* BaSr₂GaO₄F in I4/mcm, lanthanum atom occupying a strontium lattice site (La_Sr): r²SCAN with HSE06 band edges number of unpaired electrons (q = +1) 0.00, number of unpaired electrons (q = 0) 1, number of unpaired electrons (q = -1) 0.00
* ZnSb2O6 in P42/mnm, interstitial O: r²SCAN with HSE06 band edges number of unpaired electrons (q = +2) 0.00, number of unpaired electrons (q = +1) 1, number of unpaired electrons (q = 0) 0.00
* Nb₂O₂(Se₂O₅)(SeO₃)₂ in Pc, titanium atom occupying a niobium lattice site (Ti_Nb), on the 2a site, fractional coordinates 0.35, 0.49, 0.89: r²SCAN with HSE06 band edges number of unpaired electrons (q = +2) 1, number of unpaired electrons (q = +1) 0.00, number of unpaired electrons (q = -1) 0.00
* Ga2TeSe2 in I41md, Te vacancy: r²SCAN+rVV10 with HSE06 band edges (remark: further charges may be stable) number of unpaired electrons (q = +2) 0.00, number of unpaired electrons (q = 0) 0.00, number of unpaired electrons (q = -1) 1, number of unpaired electrons (q = -2) 0.00
* Cu₂HgSiTeS₃ in Cm, chromium atom occupying a copper lattice site (Cr_Cu): r²SCAN with HSE06 band edges number of unpaired electrons (q = +1) 4, number of unpaired electrons (q = 0) 5, number of unpaired electrons (q = -1) 4
* TlPt₂Se₃ in P3̄m1, hydrogen at an interstitial site (Hᵢ): r²SCAN with HSE06 band edges number of unpaired electrons (q = +1) 0.00, number of unpaired electrons (q = 0) 1
* Na₂Ba₂UO₂S₄ in P1̄, hydrogen at an interstitial site (Hᵢ): r²SCAN with HSE06 band edges number of unpaired electrons (q = +1) 0.00, number of unpaired electrons (q = 0) 1
* dimagnesium silicate in Cmc2₁, oxygen vacancy defect (Vac_O), on the 4a site, fractional coordinates 0, 0.29, 0.64: r²SCAN with HSE06 band edges (remark: further charges may be stable) number of unpaired electrons (q = +2) 0.00, number of unpaired electrons (q = +1) 1, number of unpaired electrons (q = 0) 0.00
* K2SrP4O12 in I-4, La on Sr's site: r²SCAN with HSE06 band edges (remark: further charges may be stable) number of unpaired electrons (q = +1) 0.00, number of unpaired electrons (q = 0) 1
* PbFCl-type yttrium sulfofluoride, sulfur vacancy defect (Vac_S): r²SCAN with HSE06 band edges (remark: further charges may be stable) number of unpaired electrons (q = +2) 0.00, number of unpaired electrons (q = +1) 1
* Ag₂Al₂TeSe₃ in C2, selenium antisite on the aluminum site (Se_Al): r²SCAN+rVV10 with HSE06 band edges (remark: further charges may be stable) number of unpaired electrons (q = +1) 0.00, number of unpaired electrons (q = 0) 1, number of unpaired electrons (q = -1) 0.00, number of unpaired electrons (q = -3) 0.00
* Sr2ZnSi2O7 in P-421m, P on Si's site: r²SCAN with HSE06 band edges number of unpaired electrons (q = +1) 0.00, number of unpaired electrons (q = 0) 1, number of unpaired electrons (q = -1) 0.00
* Y₃ScO₆ in Cmc2₁, interstitial scandium (Scᵢ): r²SCAN with HSE06 band edges (remark: further charges may be stable) number of unpaired electrons (q = +3) 0.00, number of unpaired electrons (q = +2) 1
* Sr2ZnMoO6 in I4/m, Li on Zn's site: r²SCAN with HSE06 band edges number of unpaired electrons (q = +2) 1, number of unpaired electrons (q = +1) 0.00, number of unpaired electrons (q = -1) 0.00
* 4H-zinc monosulfide in P6₃mc, copper atom occupying a zinc lattice site (Cu_Zn), Wyckoff position 2b at (1/3, 2/3, 0.25): r²SCAN with HSE06 band edges (remark: further charges may be stable) number of unpaired electrons (q = 0) 1, number of unpaired electrons (q = -1) 0.00
* Cs3AsS4 in Pnma, S on As's site: r²SCAN+rVV10 with HSE06 band edges number of unpaired electrons (q = +1) 0.00, number of unpaired electrons (q = 0) 1, number of unpaired electrons (q = -1) 0.00
* BiCuO₂ in P2₁/m, nickel atom occupying a copper lattice site (Ni_Cu): r²SCAN+rVV10 with HSE06 band edges number of unpaired electrons (q = +1) 2, number of unpaired electrons (q = 0) 1, number of unpaired electrons (q = -1) 0.00
* CdAlSbS in R3m, antimony antisite on the sulfur site (Sb_S): r²SCAN+rVV10 with HSE06 band edges (remark: further charges may be stable) number of unpaired electrons (q = 0) 1, number of unpaired electrons (q = -1) 0.00
* MgZn₃Se₄ in I4̄2m, interstitial zinc (Znᵢ): r²SCAN with HSE06 band edges (remark: further charges may be stable) number of unpaired electrons (q = +2) 0.00, number of unpaired electrons (q = +1) 1, number of unpaired electrons (q = 0) 0.00
* Mg₂ZnS₃ in Cc, aluminum atom occupying a magnesium lattice site (Al_Mg), on the 4a site, fractional coordinates 0, 0.08, 0: r²SCAN with HSE06 band edges number of unpaired electrons (q = +1) 0.00, number of unpaired electrons (q = 0) 1, number of unpaired electrons (q = -1) 0.00
* monoclinic distrontium silicate, carbon atom occupying an oxygen lattice site (C_O), 4e site (0.35, 0.23, 0.82): r²SCAN with HSE06 band edges (remark: further charges may be stable) number of unpaired electrons (q = +4) 0.00, number of unpaired electrons (q = +2) 2, number of unpaired electrons (q = 0) 2, number of unpaired electrons (q = -1) 1, number of unpaired electrons (q = -2) 0.00
* ZnTi(BO₃)₂ in P2₁/c, zinc antisite on the titanium site (Zn_Ti): r²SCAN with HSE06 band edges (remark: further charges may be stable) number of unpaired electrons (q = -1) 1, number of unpaired electrons (q = -2) 0.00
* AlN in Fm-3m, C on N's site: r²SCAN with HSE06 band edges (remark: further charges may be stable) number of unpaired electrons (q = +1) 2, number of unpaired electrons (q = 0) 1, number of unpaired electrons (q = -1) 0.00
* caesium hexachlorogermanate in Fm3̄m, cesium vacancy defect (Vac_Cs): r²SCAN+rVV10 with HSE06 band edges number of unpaired electrons (q = +2) 1, number of unpaired electrons (q = +1) 0.00, number of unpaired electrons (q = 0) 1, number of unpaired electrons (q = -1) 0.00